Compound & Symmetry & System & Theory & Remark & Result \\
\hline
monoclinic RbEuPSe4 & P21/m, No. 11 & - & r2SCAN+U & - & Curie Weiss temperature 1.2 K \\
rhombohedral Pt2Ge3 & R-3c, No. 167 & - & r²SCAN & - & field gradient Vzz (Pt) -5.14 ×10²¹ V/m²; field gradient's asymmetry (Pt) 0.00 \\
Pnma Ni2Si(001) on R3m GeTe(11-20) & - & - & r2SCAN+rVV10 with HSE06 band edges & this method failed a lab check: a barrier's change between two metals on one substrate & hole barrier -0.12 eV \\
IrPd3B2 & C2/m & 193Ir Mössbauer spectrum & r²SCAN & - & quadrupole splitting (Ir) -3.82 mm/s; field gradient Vzz (Ir) -24.0 ×10²¹ V/m²; field gradient's asymmetry (Ir) 0.44 \\
Nb3Os/InGaAs2(110) interface & - & - & r²SCAN & - & interface energy 0.65 J/m² \\
orthorhombic CsLaZnTe3 & Cmcm, No. 63 & - & HSE06 with spin–orbit coupling & - & undoped conductivity over relaxation time (a, 900 K) 4.4e-05 ×10¹⁸ per Ω m s; undoped conductivity over relaxation time (b, 900 K) 3.6e-06 ×10¹⁸ per Ω m s; undoped conductivity over relaxation time (c, 900 K) 1.1e-05 ×10¹⁸ per Ω m s \\
monoclinic Sr2Zr3O8 & C2/m, No. 12 & niobium on the zirconium site (Nb_Zr), 4h position, fractional coordinates 0, 0.26, 0.5, optimal growth conditions for forming this defect & r2SCAN with HSE06 band edges & further charges may be stable & formation energy with Fermi level at valence band top (charge +1) -3.87 eV; formation energy with Fermi level at valence band top (charge 0) 0.50 eV; formation energy with Fermi level at valence band top (charge -1) 5.38 eV \\
tetragonal IrPdZnSn & I-4m2, No. 119 & 193Ir Mössbauer resonance & r²SCAN & - & quadrupole splitting (Ir) 1.36 mm/s; field gradient Vzz (Ir) 8.85 ×10²¹ V/m²; field gradient's asymmetry (Ir) 0.00 \\